Computed values

We ran r2SCAN+U on Mg1 O12 Si4 Ti2 [P1] and found that its Pugh's ductility index (B/G) is 2.08, its longitudinal elastic wave velocity (vl) is 8.03 km s⁻¹, its vt is 4.34 km s⁻¹, its mean sound speed is 4.85 km s⁻¹, its θ_Debye is 643 K and its minimum lattice contribution to the thermal conductivity is 1.8 W/m·K.

We ran r²SCAN on Cr2 Er1 Si2 [I4/mmm] (remark: metallic, and in good metals electrons carry most of the heat) and found that its Pugh's ductility index (B/G) is 1.49, its longitudinal elastic wave velocity (vl) is 5.49 km s⁻¹, its vt is 3.27 km s⁻¹, its mean sound speed is 3.62 km s⁻¹, its θ_Debye is 422 K and its minimum lattice contribution to the thermal conductivity is 1.0 W/m·K.

When ScAlF6 [R-3] is calculated with r²SCAN, the Pugh's ductility index (B/G) is 0.54, the longitudinal elastic wave velocity (vl) is 4.94 km s⁻¹, the vt is 3.61 km s⁻¹, the mean sound speed is 3.90 km s⁻¹, the θ_Debye is 493 K and the minimum lattice contribution to the thermal conductivity is 1.2 W/m·K.

We ran r²SCAN on Chevrel-phase LaMo6S8 (remark: metallic, and in good metals electrons carry most of the heat) and found that its Pugh's ductility index (B/G) is 1.94, its longitudinal elastic wave velocity (vl) is 5.12 km s⁻¹, its vt is 2.83 km s⁻¹, its mean sound speed is 3.15 km s⁻¹, its θ_Debye is 353 K and its minimum lattice contribution to the thermal conductivity is 0.85 W/m·K.

When C12H28Cd3N30O2 [C2] is calculated with r2SCAN+rVV10, the Pugh's ductility index (B/G) is 2.75, the longitudinal elastic wave velocity (vl) is 4.51 km s⁻¹, the vt is 2.23 km s⁻¹, the mean sound speed is 2.50 km s⁻¹, the θ_Debye is 359 K and the minimum lattice contribution to the thermal conductivity is 1.2 W/m·K.

We ran r2SCAN+rVV10 on La3Au3Sb4 [I-43d] and found that its Pugh's ductility index (B/G) is 1.92, its longitudinal elastic wave velocity (vl) is 3.83 km s⁻¹, its vt is 2.12 km s⁻¹, its mean sound speed is 2.36 km s⁻¹, its θ_Debye is 237 K and its minimum lattice contribution to the thermal conductivity is 0.51 W/m·K.

We ran r2SCAN+rVV10 on Cu2 Se3 Sn1 Te1 Zn1 [Cm] and found that its Pugh's ductility index (B/G) is 2.49, its longitudinal elastic wave velocity (vl) is 4.09 km s⁻¹, its vt is 2.09 km s⁻¹, its mean sound speed is 2.35 km s⁻¹, its θ_Debye is 242 K and its minimum lattice contribution to the thermal conductivity is 0.55 W/m·K.

We ran r²SCAN on orthorhombic perovskite TbScO3 and found that its Pugh's ductility index (B/G) is 2.00, its longitudinal elastic wave velocity (vl) is 6.65 km s⁻¹, its vt is 3.64 km s⁻¹, its mean sound speed is 4.06 km s⁻¹, its θ_Debye is 524 K and its minimum lattice contribution to the thermal conductivity is 1.5 W/m·K.

When H2 Mg1 O6 Se2 [P21/c] is calculated with r²SCAN, the Pugh's ductility index (B/G) is 1.52, the longitudinal elastic wave velocity (vl) is 4.74 km s⁻¹, the vt is 2.81 km s⁻¹, the mean sound speed is 3.11 km s⁻¹, the θ_Debye is 404 K and the minimum lattice contribution to the thermal conductivity is 1.1 W/m·K.

We ran r²SCAN on B3 Mo1 Ta1 [Cmcm] (remark: metallic, and in good metals electrons carry most of the heat) and found that its Pugh's ductility index (B/G) is 1.45, its longitudinal elastic wave velocity (vl) is 7.55 km s⁻¹, its vt is 4.52 km s⁻¹, its mean sound speed is 5.00 km s⁻¹, its θ_Debye is 701 K and its minimum lattice contribution to the thermal conductivity is 2.0 W/m·K.

When NbTe2 [P63/mmc] is calculated with r2SCAN+rVV10 (remark: metallic, and in good metals electrons carry most of the heat), the Pugh's ductility index (B/G) is 1.33, the longitudinal elastic wave velocity (vl) is 2.93 km s⁻¹, the vt is 1.79 km s⁻¹, the mean sound speed is 1.98 km s⁻¹, the θ_Debye is 196 K and the minimum lattice contribution to the thermal conductivity is 0.40 W/m·K.

When Cr1 O6 Sb1 Ti1 [P42nm] is calculated with r2SCAN+U, the Pugh's ductility index (B/G) is 1.95, the longitudinal elastic wave velocity (vl) is 8.30 km s⁻¹, the vt is 4.58 km s⁻¹, the mean sound speed is 5.10 km s⁻¹, the θ_Debye is 689 K and the minimum lattice contribution to the thermal conductivity is 2.0 W/m·K.

When Co1 Fe1 Mn1 O4 [P4122] is calculated with r2SCAN+U, the Pugh's ductility index (B/G) is 2.60, the longitudinal elastic wave velocity (vl) is 7.15 km s⁻¹, the vt is 3.60 km s⁻¹, the mean sound speed is 4.04 km s⁻¹, the θ_Debye is 544 K and the minimum lattice contribution to the thermal conductivity is 1.6 W/m·K.

We ran r²SCAN on Cu1 Ga2 Mg1 Rh4 [P4/mmm] (remark: metallic, and in good metals electrons carry most of the heat) and found that its Pugh's ductility index (B/G) is 2.13, its longitudinal elastic wave velocity (vl) is 5.64 km s⁻¹, its vt is 3.03 km s⁻¹, its mean sound speed is 3.38 km s⁻¹, its θ_Debye is 423 K and its minimum lattice contribution to the thermal conductivity is 1.2 W/m·K.

We ran r²SCAN on Cu1 Ge1 Ta1 [Pnma] (remark: metallic, and in good metals electrons carry most of the heat) and found that its Pugh's ductility index (B/G) is 2.24, its longitudinal elastic wave velocity (vl) is 4.97 km s⁻¹, its vt is 2.63 km s⁻¹, its mean sound speed is 2.94 km s⁻¹, its θ_Debye is 358 K and its minimum lattice contribution to the thermal conductivity is 0.95 W/m·K.

When Au5 Sc1 Y4 [P4/mmm] is calculated with r²SCAN (remark: metallic, and in good metals electrons carry most of the heat), the Pugh's ductility index (B/G) is 2.76, the longitudinal elastic wave velocity (vl) is 3.76 km s⁻¹, the vt is 1.86 km s⁻¹, the mean sound speed is 2.09 km s⁻¹, the θ_Debye is 221 K and the minimum lattice contribution to the thermal conductivity is 0.53 W/m·K.

We ran r²SCAN on Ca10 F1 Sn6 [I-42m] (remark: metallic, and in good metals electrons carry most of the heat) and found that its Pugh's ductility index (B/G) is 1.53, its longitudinal elastic wave velocity (vl) is 4.38 km s⁻¹, its vt is 2.59 km s⁻¹, its mean sound speed is 2.87 km s⁻¹, its θ_Debye is 276 K and its minimum lattice contribution to the thermal conductivity is 0.56 W/m·K.

We ran r²SCAN on CaFeB4 [Cmmm] (remark: metallic, and in good metals electrons carry most of the heat) and found that its Pugh's ductility index (B/G) is 0.99, its longitudinal elastic wave velocity (vl) is 10.2 km s⁻¹, its vt is 6.66 km s⁻¹, its mean sound speed is 7.30 km s⁻¹, its θ_Debye is 1029 K and its minimum lattice contribution to the thermal conductivity is 2.9 W/m·K.

We ran r2SCAN+U on Cr1 O9 V3 [C2/c] and found that its Pugh's ductility index (B/G) is 1.45, its longitudinal elastic wave velocity (vl) is 5.34 km s⁻¹, its vt is 3.20 km s⁻¹, its mean sound speed is 3.54 km s⁻¹, its θ_Debye is 428 K and its minimum lattice contribution to the thermal conductivity is 1.1 W/m·K.

We ran r2SCAN+rVV10 on C18 Sr1 [P-62m] (remark: metallic, and in good metals electrons carry most of the heat) and found that its Pugh's ductility index (B/G) is 1.47, its longitudinal elastic wave velocity (vl) is 10.2 km s⁻¹, its vt is 6.10 km s⁻¹, its mean sound speed is 6.75 km s⁻¹, its θ_Debye is 943 K and its minimum lattice contribution to the thermal conductivity is 2.7 W/m·K.

We ran r²SCAN on C1 Fe2 Sc2 Si2 [C2/m] (remark: metallic, and in good metals electrons carry most of the heat) and found that its Pugh's ductility index (B/G) is 1.69, its longitudinal elastic wave velocity (vl) is 7.60 km s⁻¹, its vt is 4.37 km s⁻¹, its mean sound speed is 4.85 km s⁻¹, its θ_Debye is 605 K and its minimum lattice contribution to the thermal conductivity is 1.6 W/m·K.

We ran r²SCAN on Ga5 La4 Sc1 [P4/mmm] (remark: metallic, and in good metals electrons carry most of the heat) and found that its Pugh's ductility index (B/G) is 1.95, its longitudinal elastic wave velocity (vl) is 4.02 km s⁻¹, its vt is 2.22 km s⁻¹, its mean sound speed is 2.47 km s⁻¹, its θ_Debye is 252 K and its minimum lattice contribution to the thermal conductivity is 0.55 W/m·K.

When B1 H1 O9 P2 Rb1 Sc1 [P-1] is calculated with r²SCAN, the Pugh's ductility index (B/G) is 1.69, the longitudinal elastic wave velocity (vl) is 5.86 km s⁻¹, the vt is 3.37 km s⁻¹, the mean sound speed is 3.74 km s⁻¹, the θ_Debye is 482 K and the minimum lattice contribution to the thermal conductivity is 1.3 W/m·K.

We ran r²SCAN on α-Y2TiO5 and found that its Pugh's ductility index (B/G) is 2.06, its longitudinal elastic wave velocity (vl) is 7.16 km s⁻¹, its vt is 3.89 km s⁻¹, its mean sound speed is 4.34 km s⁻¹, its θ_Debye is 544 K and its minimum lattice contribution to the thermal conductivity is 1.5 W/m·K.

We ran r²SCAN on Au4 In7 Mg3 [C2/m] (remark: metallic, and in good metals electrons carry most of the heat) and found that its Pugh's ductility index (B/G) is 4.19, its longitudinal elastic wave velocity (vl) is 2.96 km s⁻¹, its vt is 1.26 km s⁻¹, its mean sound speed is 1.42 km s⁻¹, its θ_Debye is 150 K and its minimum lattice contribution to the thermal conductivity is 0.38 W/m·K.

When N2 Sc1 Ta1 [P63/mmc] is calculated with r²SCAN, the Pugh's ductility index (B/G) is 1.38, the longitudinal elastic wave velocity (vl) is 7.64 km s⁻¹, the vt is 4.64 km s⁻¹, the mean sound speed is 5.12 km s⁻¹, the θ_Debye is 692 K and the minimum lattice contribution to the thermal conductivity is 1.9 W/m·K.

We ran r²SCAN on Co5 Ni6 Pt1 [Cmmm] (remark: metallic, and in good metals electrons carry most of the heat) and found that its Pugh's ductility index (B/G) is 2.44, its longitudinal elastic wave velocity (vl) is 5.72 km s⁻¹, its vt is 2.95 km s⁻¹, its mean sound speed is 3.30 km s⁻¹, its θ_Debye is 441 K and its minimum lattice contribution to the thermal conductivity is 1.3 W/m·K.

When F8 Ge1 Zn2 [C2/m] is calculated with r²SCAN, the Pugh's ductility index (B/G) is 2.82, the longitudinal elastic wave velocity (vl) is 5.03 km s⁻¹, the vt is 2.47 km s⁻¹, the mean sound speed is 2.77 km s⁻¹, the θ_Debye is 367 K and the minimum lattice contribution to the thermal conductivity is 1.1 W/m·K.

We ran r²SCAN on alpha-BeH2 [Ibam] and found that its Pugh's ductility index (B/G) is 1.03, its longitudinal elastic wave velocity (vl) is 8.91 km s⁻¹, its vt is 5.80 km s⁻¹, its mean sound speed is 6.36 km s⁻¹, its θ_Debye is 956 K and its minimum lattice contribution to the thermal conductivity is 2.9 W/m·K.

We ran r²SCAN on Cu1 O1 P1 Th1 [P4/nmm] (remark: metallic, and in good metals electrons carry most of the heat) and found that its Pugh's ductility index (B/G) is 1.81, its longitudinal elastic wave velocity (vl) is 5.29 km s⁻¹, its vt is 2.98 km s⁻¹, its mean sound speed is 3.32 km s⁻¹, its θ_Debye is 394 K and its minimum lattice contribution to the thermal conductivity is 1.0 W/m·K.

When Ag3 F12 Mg4 [Im-3] is calculated with r²SCAN (remark: metallic, and in good metals electrons carry most of the heat), the Pugh's ductility index (B/G) is 2.34, the longitudinal elastic wave velocity (vl) is 5.60 km s⁻¹, the vt is 2.92 km s⁻¹, the mean sound speed is 3.27 km s⁻¹, the θ_Debye is 422 K and the minimum lattice contribution to the thermal conductivity is 1.2 W/m·K.

We ran r2SCAN+rVV10 on C8H6Br4 [P-1] and found that its Pugh's ductility index (B/G) is 2.70, its longitudinal elastic wave velocity (vl) is 2.48 km s⁻¹, its vt is 1.24 km s⁻¹, its mean sound speed is 1.39 km s⁻¹, its θ_Debye is 170 K and its minimum lattice contribution to the thermal conductivity is 0.47 W/m·K.